Calculated properties

At the r2SCAN+rVV10 level, the (102) surface of defect chalcopyrite HgGa2Se4 (I-4) shows a surface formation energy of 0.57 J/m2.

At the r²SCAN level, a (111) slab of Ho<sub>3</sub>Cu<sub>3</sub>Sb<sub>4</sub> (I-43d) (remark: may be polar) shows a surface formation energy of 1.17 J/m2.

At the r2SCAN+rVV10 level, a (110) slab of Zn<sub>3</sub>Sb<sub>2</sub> (trizinc diantimonide) (C2/m) shows a surface formation energy of 0.49 J/m2.

At the r²SCAN level, the (20-1) surface of Ti4C3 (C2/m) shows a surface formation energy of 1.97 J/m2.

According to r²SCAN, a (101) slab of HfAl (Pnma) has a surface formation energy of 1.93 J/m2.

At the r2SCAN+rVV10 level, a (02-21) slab of Cs<sub>2</sub>HfF<sub>6</sub> (cesium hexafluorohafnate) (P-3m1) shows a surface formation energy of 0.29 J/m2.

According to r²SCAN, a (021) slab of Gd<sub>8</sub>Ga<sub>7</sub>AlO<sub>24</sub> (P-1) has a surface formation energy of 1.41 J/m2.

According to r²SCAN, a (114) slab of Ho<sub>2</sub>Co<sub>2</sub>Ga (Immm) has a surface formation energy of 1.41 J/m2.